{"formula": "Ba₂MnZn₂As₂O₂", "sg": "#139", "case": "ε_biax = +0.5% in the (001) plane", "xc": "HSE", "calculated band gap [eV]": 0.00}
{"formula": "Hf₂Ti₂O", "sg": "#123", "xc": "LAK", "calculated band gap [eV]": 0.00}